Computed values

formula & system & functional & Ti–N bond length to the surface before the recoil [Å] & mean length of its F-Ti bonds to the surface before the kick [Å] & mean r(Ti-F) in the group before the kick [Å] & net Bader charge on the group before the kick [e] & Bader charge on the kicked Ti atom before the kick [e] & mean Bader charge on the bonded N neighbors before the kick [e] \\
\hline
initially bare TiN(100), then modified (N replaced by 3 F: 2.8 per nm²) & recoil ejection of TiF4 from the surface, kick along the outward normal to the group TiF4 as a whole with ligands that it shared with its neighbours, which has 1 Ti-N and 4 F-Ti bonds to the surface and whose Ti lies 0.20 Å below the highest atom, 0.71 nm² cell at 0 K & DFT (r2SCAN) & 1.95 & 2.08 & 1.97 & -1.04 & 1.92 & -1.82 \\